crystal  theory  remark  result  experimental value
interface of Al0.75In0.25P with Al0.625Ga0.375As0.75P0.25 grown on GaAs(001)  HSE06+SOC  -  conduction band step from Al0.75In0.25P to Al0.625Ga0.375As0.75P0.25 0.278 eV; valence band step from Al0.625Ga0.375As0.75P0.25 to Al0.75In0.25P -0.414 eV; calculated band gap of Al0.75In0.25P 2.05 eV; calculated band gap of Al0.625Ga0.375As0.75P0.25 1.91 eV  -
interface of Ge0.875Si0.125 with In0.5Al0.3125Ga0.1875P grown on Ge(110)  HSE06+SOC  this method failed a lab check: barrier for electrons  conduction band step from Ge0.875Si0.125 to In0.5Al0.3125Ga0.1875P 0.302 eV  -
interface of Ge0.875Si0.125 with In0.0625Al0.0625Ga0.875As grown on GaAs(110)  HSE06+SOC  this method failed a lab check: barrier for electrons  conduction band step from Ge0.875Si0.125 to In0.0625Al0.0625Ga0.875As -0.000649 eV  -
interface of Ga0.625Al0.375As with AlP0.0625As0.9375 grown on GaAs(001)  HSE06+SOC  -  conduction band step from Ga0.625Al0.375As to AlP0.0625As0.9375 -0.226 eV; valence band step from AlP0.0625As0.9375 to Ga0.625Al0.375As 0.401 eV; calculated band gap of Ga0.625Al0.375As 1.81 eV; calculated band gap of AlP0.0625As0.9375 1.99 eV  -
interface of Ge with Ge0.59375Si0.40625 grown on Si0.5Ge0.5(110)  HSE06+SOC  -  conduction band step from Ge to Ge0.59375Si0.40625 -0.0550 eV; valence band step from Ge0.59375Si0.40625 to Ge 0.432 eV; calculated band gap of Ge 0.548 eV; calculated band gap of Ge0.59375Si0.40625 0.925 eV  -
interface of Ga0.5625In0.4375As with In0.6875Al0.125Ga0.1875As grown on InP(001)  HSE06+SOC  -  conduction band step from Ga0.5625In0.4375As to In0.6875Al0.125Ga0.1875As 0.0415 eV; valence band step from In0.6875Al0.125Ga0.1875As to Ga0.5625In0.4375As 0.0390 eV; calculated band gap of Ga0.5625In0.4375As 0.627 eV; calculated band gap of In0.6875Al0.125Ga0.1875As 0.708 eV  -
AlSb/GaSb on In0.0625Ga0.9375Sb(001)  HSE06+SOC  -  conduction band step from AlSb to GaSb -0.484 eV; valence band step from GaSb to AlSb -0.475 eV; calculated band gap of AlSb 1.50 eV; calculated band gap of GaSb 0.538 eV  the interface of GaSb with AlSb: conduction band offset = 0.487 eV (AlSb's edge is the higher, 300 K), valence band offset = 0.4 eV (GaSb's edge is the higher, superlattice)
interface of ZnTe0.125S0.875 with Hg0.25Zn0.75S0.9375Te0.0625 grown on Zn0.75Cd0.25S(001)  HSE06+SOC  -  conduction band step from ZnTe0.125S0.875 to Hg0.25Zn0.75S0.9375Te0.0625 -0.666 eV; valence band step from Hg0.25Zn0.75S0.9375Te0.0625 to ZnTe0.125S0.875 0.0444 eV; calculated band gap of ZnTe0.125S0.875 2.60 eV; calculated band gap of Hg0.25Zn0.75S0.9375Te0.0625 1.98 eV  -
interface of Ge0.5Si0.5 with Ge0.75Si0.25 grown on Ge0.5Si0.5(001)  HSE06+SOC  -  conduction band step from Ge0.5Si0.5 to Ge0.75Si0.25 0.147 eV; valence band step from Ge0.75Si0.25 to Ge0.5Si0.5 -0.267 eV; calculated band gap of Ge0.5Si0.5 0.968 eV; calculated band gap of Ge0.75Si0.25 0.848 eV  -
In0.0625Al0.9375As0.875Sb0.125/GaAs on GaAs(001)  HSE06+SOC  -  conduction band step from In0.0625Al0.9375As0.875Sb0.125 to GaAs -0.0552 eV; valence band step from GaAs to In0.0625Al0.9375As0.875Sb0.125 -0.221 eV; calculated band gap of In0.0625Al0.9375As0.875Sb0.125 1.58 eV; calculated band gap of GaAs 1.30 eV  -
interface of MgSe with MgS grown on MgS0.5Se0.5(001)  HSE06+SOC  -  conduction band step from MgSe to MgS 0.129 eV; valence band step from MgS to MgSe 0.691 eV; calculated band gap of MgSe 3.54 eV; calculated band gap of MgS 4.36 eV  -
interface of AlP0.5625As0.4375 with GaP grown on GaP(001)  HSE06+SOC  -  conduction band step from AlP0.5625As0.4375 to GaP 0.580 eV; valence band step from GaP to AlP0.5625As0.4375 -0.234 eV; calculated band gap of AlP0.5625As0.4375 1.87 eV; calculated band gap of GaP 2.22 eV  -
ZnSe0.5625Te0.4375/MgS0.3125Se0.4375Te0.25 on InP(001)  HSE06+SOC  -  conduction band step from ZnSe0.5625Te0.4375 to MgS0.3125Se0.4375Te0.25 0.233 eV; valence band step from MgS0.3125Se0.4375Te0.25 to ZnSe0.5625Te0.4375 0.788 eV; calculated band gap of ZnSe0.5625Te0.4375 1.88 eV; calculated band gap of MgS0.3125Se0.4375Te0.25 2.91 eV  -
interface of GaAs with AlP0.0625As0.9375 grown on GaAs(001)  HSE06+SOC  -  conduction band step from GaAs to AlP0.0625As0.9375 0.0659 eV; valence band step from AlP0.0625As0.9375 to GaAs 0.617 eV; calculated band gap of GaAs 1.30 eV; calculated band gap of AlP0.0625As0.9375 1.99 eV  -
interface of Al0.9375Ga0.0625As0.375Sb0.625 with GaSb grown on GaSb(001)  HSE06+SOC  -  conduction band step from Al0.9375Ga0.0625As0.375Sb0.625 to GaSb -0.171 eV; valence band step from GaSb to Al0.9375Ga0.0625As0.375Sb0.625 -0.545 eV; calculated band gap of Al0.9375Ga0.0625As0.375Sb0.625 1.30 eV; calculated band gap of GaSb 0.589 eV  -
interface of Al0.1875In0.8125As with AlSb grown on AlAs0.375Sb0.625(001)  HSE06+SOC  -  conduction band step from Al0.1875In0.8125As to AlSb 0.957 eV; valence band step from AlSb to Al0.1875In0.8125As -0.447 eV; calculated band gap of Al0.1875In0.8125As 0.727 eV; calculated band gap of AlSb 1.24 eV  -